First-principles data

Formula	System	Method	Remark	Thermochemical onset at 0 K [eV]
electron-induced dipolar dissociation of gaseous GeBrI into I⁻ and GeBr⁺	-	B2GP-PLYP-D3(BJ)//ωB97X-D3(BJ)	not checked against measurements	7.11
the gas-phase ion-pair formation e⁻ + YBr2(NH2) → YBr(NH2)⁺ + Br⁻ + e⁻	-	ωB97M-V//ωB97X-D3(BJ)	not checked against measurements	7.47
gas-phase dissociative electron attachment e⁻ + CH3CO → CH2=C=O⁻ + H	parent molecule: acetyl radical	CCSD(T)//ωB97X-D3(BJ)	not checked against measurements	2.12
the gas-phase ion-pair formation e⁻ + Mo(CF3)F5 → Mo(CF3)F4⁺ (rearranged) + F⁻ + e⁻	-	PBE0-D3(BJ)//ωB97X-D3(BJ)	not checked against measurements	9.31
electron-induced dipolar dissociation of gaseous Sn(O)H into H⁻ and SnO⁺	-	r2SCAN-D4//ωB97X-D3(BJ)	not checked against measurements	9.85
gas-phase dissociative electron attachment e⁻ + TiMeF3 → TiF3 + CH3⁻	-	ωB97M-V//ωB97X-D3(BJ)	not checked against measurements	2.33
gas-phase dissociative ionization e⁻ + Zr(OtBu) → Zr + OtBu⁺ (rearranged) + 2 e⁻	-	r2SCAN-D4//ωB97X-D3(BJ)	not checked against measurements; an atom's spin-orbit lowering may be too small	10.78
gas-phase ion-pair formation e⁻ + InBr3(SMe2) → InBr3⁻ + Me2S⁺ + e⁻	-	r2SCAN-D4//ωB97X-D3(BJ)	not checked against measurements	6.95
the gas-phase dissociative electron attachment e⁻ + SiH2F → SiH2 + F⁻	-	r2SCAN-D4//ωB97X-D3(BJ)	not checked against measurements	2.38
gas-phase dissociative electron attachment e⁻ + InCl3(OMe2) → InCl2(OMe2) + Cl⁻	-	PBE0-D3(BJ)//ωB97X-D3(BJ)	not checked against measurements	0.37
the gas-phase dissociative ionization e⁻ + Sn(tBu)(NMe2) → Sn(tBu)⁺ + NMe2 + 2 e⁻	-	r2SCAN-D4//ωB97X-D3(BJ)	not checked against measurements	9.05
gas-phase dissociative ionization e⁻ + WF5(NEtMe) → WF4(NEtMe) + F⁺ + 2 e⁻	-	r2SCAN-D4//ωB97X-D3(BJ)	not checked against measurements	22.37